First-principles data

r2SCAN on r2SCAN+rVV10 geometries predicts that a surface Ir atom (bonded to H and 9 Ir; level with the adsorbate-free surface's top heavy atom; one of 2 alike) beside reacted SiHMe3 (split into C3H9Si (on Ir) and H (on Ir)) on bare Ir(111) (coverage 0.98 per nm²) (remark: other products may be lower) has an atoms-in-molecules (AIM) charge on Ir in the ground state of -0.03 e and a net Bader charge of the core-ionized iridium atom, core-hole charge included of -0.19 e. HSE06 on r2SCAN geometries predicts that an In atom (with a share of the trapped electrons; neighbours O at 2.07, 2.22, 2.32, 2.58 and 2.60 Å; nearest metal Ga at 2.69 Å; 1.82 Å from the defect) at an O vacancy (charge 0; the missing O was bonded to 2 In and 1 Ga; nearest metals Ga at 1.2 Å, In at 1.8 Å, In at 2.6 Å, Ga at 3.3 Å and Zn at 3.6 Å) in reduced-density amorphous InGaZnO4 (ρ = 5.53 g cm⁻³) (remark: such values missed their lab check, which had only other elements; a learned potential made the glass) has a ¹¹⁵In NQCC (C_Q) of -403 MHz and an asymmetry parameter of the nuclear quadrupole interaction of 0.64. r²SCAN gives a substitutional Os impurity at the Si site in alpha-quartz silica (spin state with total moment 1 μB for defect charge +1 and 0 μB for defect charge 0) (remark: the spin is unsure; such values missed their lab check) an emission linewidth at 0 K for electron capture by the +1 charge state of 0.56 eV and a photoluminescence linewidth at 0 K for recombination of a valence-band hole with the defect in charge state 0 of 0.57 eV. TASK on r2SCAN+rVV10 geometries gives a shorted capacitor of wurtzite Al0.67Sc0.33N (0001) between Pt(110) electrodes (8 cation planes thick, ordered alloy with zigzag chains of the rarer cation, fcc Pt strained to fit the film, abrupt single-domain model) (remark: the same calculation in r2SCAN+rVV10 missed its lab check; the electrode is strained by up to 6.5%; includes any change in the interface's bonding) an electron barrier with polarization pointing away from the electrode minus that with it pointing toward the electrode of 0.19 eV. ωB97M-V//ωB97X-D3(BJ) predicts that the reaction of InCl3 with SiH4 to form In(SiH3)Cl2 and HCl in the gas phase has a κ_Eck at 100 °C for the highest-lying TS of 3, a κ_Eck at 200 °C for the highest-lying TS of 1.9, a κ_Eck at 300 °C for the highest-lying TS of 1.5 and a κ_Eck at 400 °C for the highest-lying TS of 1.4. harmonic transition-state theory on rev-vdW-DF2 gives the reaction WF6* + SiH3* → WF5* + SiH3F* on Si-terminated tetragonal WSi2(112) (remark: this method missed its lab check on barriers; only an estimate, as no saddle converged) a log10 of the forward rate constant in s⁻¹ at 200 °C, per site at unit coverages of 5.8, a log10 of the forward rate constant in s⁻¹ at 300 °C, per site at unit coverages of 6.8, a log10 of the forward rate constant in s⁻¹ at 400 °C, per site at unit coverages of 7.4 and a log10 of the reverse reaction rate per site in s⁻¹ at unit coverages and 300 °C of 6.5. DD-PBE0 on HSE06 geometries gives a substitutional Zn impurity at the Ga site in β-gallium oxide (charge +1, spin 1, on the Ga site with 4 O at a mean 1.84 Å, about Cs symmetry, nucleus: Ga with 4 O at 1.82 to 1.87 Å, 3.22 Å from the atom with the most spin, mean of 2 alike) a ⁶⁹Ga quadrupolar coupling constant C_Q of 20.8 MHz and a net spin within the atom's Voronoi cell of -0.003 electrons. optB88-vdW//r2SCAN+rVV10 predicts that the reaction C5H7O2* + H* → Hacac at a full inhibitor layer of acetylacetone (enol) (bound by Hacac + OH* → C5H7O2* + H2O; 3.6 per nm²) on amorphous Al2O3 surface with an OH density of 7.2 nm⁻² (slab cell with a surface area of 1.11 nm²) (remark: r2SCAN+rVV10 missed its lab check on layers' densities and losses; one patch of a glass that a learned potential made; the slab has a lower form) has an activation barrier of 1.21 eV, a ΔE_rxn (adsorbed products) of 0.58 eV, a reaction energy with products at infinite separation of 1.34 eV and a by-product desorption energy of 0.76 eV.